First-principles data

Within BEEF-vdW, trigonal Sn₂NiF₆ (#147) is found to have an effective mass of electrons of 2.97 m0.